- Al$_{2}$Co$_{9}$V (P4/mmm), neutral vacancy on the Al sublattice (v$_\text{Al}$), 48-atom host supercell, chemical potentials taken from the elemental phases: optPBE-vdW (remark: doubtful: it includes the strain energy of another functional's geometry) defect formation energy 2.94 eV
- SrCaSn (P31m), neutral Sn vacancy (next to 6 Ca and 3 Sr), 27-atom cell, from the pure elements: SevenNet-0 (machine-learned potential) defect formation energy 2.33 eV
- Sr3Zn3Al (P-1), neutral Zn vacancy (next to 1 Al and 1 Zn), 28-atom cell, from the pure elements: hybrid DFT (HSE06) (remark: doubtful: it includes the strain energy of another functional's geometry) defect formation energy 0.73 eV
- Al$_{2}$InN$_{3}$ (R3), neutral vacancy on the N sublattice (VN) (site 4 of 4), 24-atom host supercell, chemical potentials taken from the elemental phases: hybrid DFT (HSE06) (remark: doubtful: it includes the strain energy of another functional's geometry) defect formation energy 5.98 eV
- Ta5NbN3 (R3), neutral N vacancy, 36-atom cell, from the pure elements: DFT (PBEsol) defect formation energy 2.73 eV
- Sr2Pt4Ga3Sb (P-4m2), neutral Sb-on-Ga antisite (5-fold site), 30-atom cell, from the pure elements: SOGGA (remark: doubtful: it includes the strain energy of another functional's geometry) defect formation energy -0.02 eV
- Au$_{2}$MgO$_{4}$ (C2/c), neutral vacancy on the Au sublattice (VAu), 28-atom host supercell, chemical potentials taken from the elemental phases: r2SCAN+D4 defect formation energy 3.64 eV
- D019 titanium trialuminide, neutral antisite Al on the Ti sublattice (AlTi), supercell of 48 atoms, under titanium-rich conditions: DFT (r2SCAN) defect formation energy 2.03 eV
- GaPd$_{4}$Ba$_{2}$Sb$_{3}$ (P$\bar{4}$m2), neutral antisite Ga on the Sb sublattice (GaSb) (4-fold site), 30-atom host supercell, chemical potentials taken from the elemental phases: hybrid DFT (HSE06) (remark: doubtful: it includes the strain energy of another functional's geometry) defect formation energy 0.49 eV
- Bi$_{2}$CdRa$_{2}$ (Ibam), neutral vacancy on the Bi sublattice (VBi), 30-atom host supercell, chemical potentials taken from the elemental phases: N12 (remark: doubtful: it includes the strain energy of another functional's geometry) defect formation energy 1.81 eV
- Cu$_{2}$Sr$_{3}$Ge$_{3}$ (Cmcm), neutral vacancy on the Sr sublattice (VSr) (9-fold site), 32-atom host supercell, chemical potentials taken from the elemental phases: PET-MAD-S 1.6 (machine-learned potential) defect formation energy 2.58 eV
- TiZr$_{5}$N$_{6}$ (P$\bar{3}$m1), neutral vacancy on the N sublattice (VN) (site 1 of 3), 36-atom host supercell, chemical potentials taken from the elemental phases: r2SCAN+D3(BJ)-ATM defect formation energy 3.69 eV
- LaTi2AlO6 (Pmc21), neutral Al vacancy, 40-atom cell, from the pure elements: BEEF-vdW (remark: doubtful: it includes the strain energy of another functional's geometry) defect formation energy -0.48 eV
- Sc$_{6}$Sb$_{2}$P (P$\bar{6}$2m), neutral vacancy on the Sb sublattice (VSb), 27-atom host supercell, chemical potentials taken from the elemental phases: hybrid DFT (HSE06) (remark: doubtful: it includes the strain energy of another functional's geometry) defect formation energy 3.90 eV
- Al$_{4}$P$_{3}$As (Pmm2), neutral vacancy on the Al sublattice (VAl) (next to 4 P), 32-atom host supercell, chemical potentials taken from the elemental phases: SevenNet-l3i5 (machine-learned potential) defect formation energy 3.51 eV
- AlCuNb (I4mm), neutral vacancy on the Nb sublattice (VNb), 27-atom host supercell, chemical potentials taken from the elemental phases: r2SCAN+SOC defect formation energy 2.56 eV
- Sn$_{3}$Ge$_{7}$Si$_{2}$ (C2), neutral vacancy on the Ge sublattice (VGe) (site 3 of 6), 36-atom host supercell, chemical potentials taken from the elemental phases: DFT (r2SCAN) defect formation energy 2.77 eV
- HfTaNbN3 (P3m1), neutral Nb vacancy (site 2 of 2), 48-atom cell, from the pure elements: DFT (r2SCAN) defect formation energy 3.33 eV
- Ga$_{2}$Au$_{3}$Ba (P6/mmm), neutral vacancy on the Ba sublattice (VBa), 36-atom host supercell, chemical potentials taken from the elemental phases: DFT (r2SCAN) defect formation energy 2.14 eV
- Ti$_{3}$C$_{2}$O (C2/m), neutral vacancy on the C sublattice (VC) (site 3 of 3), 36-atom host supercell, chemical potentials taken from the elemental phases: MACE-MPA-0 (machine-learned potential) defect formation energy 1.81 eV
- Y3ZnAl2 (P4/mmm), neutral O interstitial, 24-atom cell, from the pure elements: DFT (PBEsol) defect formation energy -5.00 eV
- HfSc$_{4}$Mg$_{3}$ (P4/mmm), neutral vacancy on the Sc sublattice (VSc) (next to 4 Hf, 4 Mg and 4 Sc), 32-atom host supercell, chemical potentials taken from the elemental phases: DFT (r2SCAN) defect formation energy 2.21 eV
- Pt$_{2}$Co$_{5}$Rh (I4/mmm), neutral antisite Rh on the Co sublattice (RhCo) (next to 8 Co and 4 Pt), 32-atom host supercell, chemical potentials taken from the elemental phases: DFT (PBEsol) defect formation energy 0.13 eV
- Al$_{4}$NiRhIr$_{2}$ (P4mm), neutral antisite Ir on the Ni sublattice (IrNi), 32-atom host supercell, chemical potentials taken from the elemental phases: DFT (PBEsol) defect formation energy -0.51 eV
- W$_{3}$TaS$_{2}$Se$_{6}$ (Pmm2), neutral vacancy on the W sublattice (VW) (site 2 of 3), 24-atom host supercell, chemical potentials taken from the elemental phases: DFT (r2SCAN) (remark: doubtful: it includes the strain energy of another functional's geometry) defect formation energy 4.34 eV
- CdAs2 (Pna21), neutral As vacancy (site 2 of 2), 24-atom cell, Cd-rich: DFT (r2SCAN) defect formation energy 1.90 eV
- Zn$_{5}$Hg$_{3}$Te$_{8}$ (Cm), neutral vacancy on the Zn sublattice (VZn) (site 1 of 4), 32-atom host supercell, chemical potentials taken from the elemental phases: DFT (r2SCAN) defect formation energy 2.31 eV
- GaRu$_{5}$Zr$_{4}$ (P4/mmm), neutral vacancy on the Ga sublattice (VGa), 40-atom host supercell, chemical potentials taken from the elemental phases: DFT (PBEsol) defect formation energy 3.34 eV
- BaP$_{2}$O$_{4}$H$_{4}$ (Ccce), neutral interstitial Cu (Cu$_\text{i}$), 44-atom host supercell, chemical potentials taken from the elemental phases: r2SCAN+D3(BJ) defect formation energy 3.81 eV
- TaMo3 (P4/mmm), neutral Mo vacancy (site 4 of 4), 32-atom cell, Ta-rich: hybrid DFT (HSE06) (remark: doubtful: it includes the strain energy of another functional's geometry) defect formation energy 3.95 eV
- In$_{2}$Zr$_{9}$Sc (P4/mmm), neutral antisite Zr on the In sublattice (ZrIn), 24-atom host supercell, chemical potentials taken from the elemental phases: MACE-MPA-0 (machine-learned potential) defect formation energy 1.32 eV
- Al$_{3}$In$_{3}$Y$_{2}$N$_{8}$ (P$\bar{4}$), neutral vacancy on the In sublattice (VIn) (site 1 of 2), 32-atom host supercell, chemical potentials taken from the elemental phases: MACE-MPA-0 (machine-learned potential) defect formation energy 3.52 eV